First-principles data

With PBEsol ΔSCF on r2SCAN+rVV10 geometries, we obtain for a surface Mg atom (bonded to 5 O, and to F of the adsorbate; level with the adsorbate-free surface's top heavy atom; one of 3 alike) beside intact adsorbed hexafluorobutadiene on clean MgO(100) slab (adsorption density 0.71 nm⁻²) (remark: its lab check passed, but had no case like this; at best metastable, as a reacted form is lower) a XPS chemical shift of Mg 2p3/2 from the substrate component of 0.91 eV.